{"compound": "Si(111), with one H on each top Si atom, then modified (added HCl: 2.6 per nm²)", "system": "recoil ejection of SiCl3 from the surface, kick along the outward normal to the group SiCl3 as a whole, which has 1 Si-Si bond to the surface and whose Si lies 0.82 Å below the highest atom, 1.15 nm² cell at 0 K", "method": "r2SCAN molecular dynamics", "remark": "not checked against measurements", "outward kinetic energy left to the SiCl3 once it has escaped (estimated after a recoil of 4.052 eV) [eV]": 0.11, "outward kinetic energy left to the SiCl3 once it has escaped (estimated after a recoil of 4.275 eV) [eV]": 0.28}